Hg₂Cd₃S₅ (space group Imm2), -0.75% equibiaxial strain in (001)
functional: DFT (PBEsol)
remark: doubtful: the gap is so narrow that the bands may be inverted
mean electron mass: 0.04 electron masses

AgScCs₂F₆ (space group Fm3̄m)
functional: r2SCAN meta-GGA
energy of formation: -3.22 eV per atom

CrNiF6 (space group R-3), -3% biaxial strain in the (0001) plane, other dimensions held
functional: HSE06 hybrid DFT
calculated smallest direct gap: 2.752 eV
largest spin moment on one atom: 1.810 μB
energy relative to the unstrained cell: 4.150 meV/atom
mean in-plane stress, positive in tension: -1.945 GPa

GaSc₄SeS₂ (space group P2/m)
functional: HSE06 hybrid DFT
energy of formation: -1.62 eV per atom